crystal & symmetry & case & functional & remark & result \\
\hline
amorphous TiO2 with 4.1 OH/nm² & - & reaction O-H* + MoCl5 → O-MoCl4* + HCl at a full inhibitor layer of butylphosphonic acid (bound by BuPO3H2 + OH* → PC4H10O3* + H2O; 3.4 per nm²), less one molecule per cell,, 1.46 nm² cell, gas at 10 Pa & transition-state theory on optB88-vdW//r²SCAN+rVV10 & not checked against measurements; from a constrained structure, not a true saddle; one patch of a glass that a learned potential made; the reference layer relaxed to a lower form; with estimated vibrations & log10 of the net turnover frequency in s⁻¹ at 250 °C, neglecting competing reactions -8.1; log10 of the net turnover frequency in s⁻¹ at 400 °C, neglecting competing reactions -6.6; log10 of the net turnover frequency in s⁻¹ at 550 °C, neglecting competing reactions -5.7 \\
Cu segregant at the coincidence interface between Ir(111) and β-Si3N4(0001) & - & substituting on the most compressed Ir site, one solute atom per 1.60 nm², matched at 25:3 surface cells, rotated by 30°, Si3N4 strained by 3.2% and 3.2% & r2SCAN & not checked against measurements; an idealized interface, with no sites tried inside the Si3N4 & dopant or impurity segregation energy, bulk Ir substitutional site as zero (negative if trapped) -0.35 eV \\
fourth transition state in the aqueous cleavage of the Si-O bond of SiF3-OSi(OH)F2 (a cluster model of SiO2) by OH⁻ & - & 3 further explicit waters, etchant at 1 mol/L, associative path; at this point: Si-O breaks and 3 H transfers & B3LYP-D4/C-PCM & - & r(Si–O_leaving) 1.973 angstrom; unsigned wavenumber of the imaginary mode 514 cm^-1 \\
unsupported 8-cation-layer ZrO2 (011) slab cleaved from the monoclinic P21/c phase & - & with 1 H2O taken up on each face per 38 Å² cell & r²SCAN+rVV10 & not checked against measurements; sensitive to the arrangement of H & magnitude of the vacuum-level step across the film 0.00 eV; ΔIP vs. bare film (bulk VBM reference, mean of both surfaces) -0.13 eV \\
Al & Fm-3m & in tension along [210], other stresses relaxed & r2SCAN & - & bond length d of the most stretched Al–Al pair at a tensile strain of 0% 2.820 angstrom; bond length d of the most stretched Al–Al pair at a tensile strain of 1% 2.844 angstrom; bond length d of the most stretched Al–Al pair at a tensile strain of 2.5% 2.880 angstrom; bond length d of the most stretched Al–Al pair at a tensile strain of 5% 2.943 angstrom; bond length d of the most stretched Al–Al pair at a tensile strain of 7.5% 3.010 angstrom; bond length d of the most stretched Al–Al pair at a tensile strain of 10% 3.083 angstrom \\
oxygen interstitial (O_i) in amorphous In-Ga oxide with In:Ga = 1:5 & - & at a site where it rests at charge 0 as a peroxide ion, with O bonded to Ga at 1.97 Å, Ga at 2.01 Å, and O bonded to Ga at 1.92 Å, Ga at 2.02 Å, Fermi level at the conduction band minimum, against ½O2 & DD-PBE0 & a learned potential made the glass; not checked against measurements, and a related check on crystals missed; one site in one model & defect formation energy, q = 0 0.98 eV; defect formation energy, q = -2 -2.63 eV \\
amorphous hydrogenated silicon with 10 at.% hydrogen content (simulated as H12Si108) & - & reaction Si-H + HF → Si-F + H2 of one molecule with one Si-H bond, mean over 3 typical bonds & PBE0-D3(BJ) on r²SCAN+rVV10 geometries & the same calculation in r2SCAN+rVV10 missed its lab check on reaction energies; a learned potential made the glass; some cells of the glass have a lower form & ΔE_rxn (vs. free molecule + empty glass, by-product removed to the gas phase, negative = favourable) -0.78 eV \\
GaN & - & Al replacing Ga next to a native N interstitial, charge 0, spin 1/2, about C1 symmetry, nucleus: Ga with 4 N at 1.91 to 1.95 Å, 2.49 Å from the atom with the most spin & HSE06 & - & ⁶⁹Ga quadrupole coupling constant 30.9 MHz; η_EFG 0.49; site spin magnetisation (Voronoi-cell integration) 0.031 electrons; s-orbital spin population in the atom's PAW sphere 0.009 electrons; PAW-sphere p spin population of the atom 0.023 electrons; d-projected spin magnetization within the atom's PAW sphere 0.013 electrons \\
amorphous oxide with a metal composition of In:Ga:Zn = 1:3:6 & - & O atom (bonded to 1 In and 3 Zn; 2.94 Å from the defect) at an O vacancy holding one H (charge -1; as H on metal; the missing O was bonded to 1 Ga and 3 Zn; nearest metals Zn at 1.4 Å, Zn at 1.4 Å, Zn at 1.6 Å, Zn at 3.4 Å and Zn at 3.4 Å) & LAK on r²SCAN geometries & such values missed their lab check; a learned potential made the glass; metals trap two of the electrons, and in HSE06 such forms are almost never as stable as charge +1 & ¹⁷O C_Q -1.68 MHz \\
BN & F-43m & N antisite on the B site, charge +2, atom: N with 4 N at 1.52 Å, part of the defect & PBEsol ΔSCF on r²SCAN geometries & such values missed their lab check; less sure, as charge may have moved towards the hole & ΔEB(N 1s) relative to the perfect crystal 7.93 eV \\
free-standing (101) slab of polar orthorhombic (Pca21) Hf0.5Zr0.5O2 with 6 cation layers & - & polar axis c, Hf and Zr in alternate planes, bare & r²SCAN+rVV10 & not checked against measurements & ⟨M–O⟩ bond length of 2-coordinated O at the negative polar (P⁻) termination 1.99 angstrom; ⟨q_Bader⟩ of O bound to 2 cations at the P− face -1.23 e; ⟨M–O⟩ bond length of 3-coordinated O at the negative polar (P⁻) termination 2.13 angstrom; ⟨q_Bader⟩ of O bound to 3 cations at the P− face -1.31 e \\
the gas-phase dissociative electron attachment e⁻ + Si(NH2)2 → Si(NH2)⁻ + NH2 & - & - & ωB97M-V//ωB97X-D3(BJ) & not checked against measurements; a ground state's spin is unsure & thermodynamic threshold energy at 0 K 4.41 eV \\
reaction SbH2(NCO)⁺(g) → SbH2(g) + NCO⁺(g) & - & - & ωB97M-V//ωB97X-D3(BJ) & not checked against measurements & 0 K dissociation energy 5.38 eV \\
the reaction Cu(hfac)2* → Cu(hfac)* + hfac* on Al-terminated θ-CuAl2(001) precovered with 2.7 C2H5 per nm² & - & 1.83 nm² cell, hfac: hexafluoroacetylacetonate & rev-vdW-DF2 & this method missed its lab check on clean surfaces' barriers; the surface itself rearranges; DFT didn't follow the whole path; it binds differently on the clean surface & ΔΔE_TS (covered − clean, each vs. gas phase) 0.41 eV \\
zinc-blende BP & - & Mg replacing B, charge -1 & r²SCAN + T-matrix & not checked against measurements & frequency of resonant phonon scattering 4.5 THz \\
Mo on Si's site in a stack of amorphous SiO2 between Mo(110) electrodes with 1.8 more O per nm² & - & 2.4 Å from the electrode's outer plane at interface 1, at a site bonded to 4 O, 8.9×10¹³ per cm² & PBEsol & one site in one model; includes another atom's leaving its site; includes a wider rearrangement of the stack; only its sign was checked against measurements & shift of the metal/oxide barrier for electrons (positive toward higher effective work function) 0.23 eV \\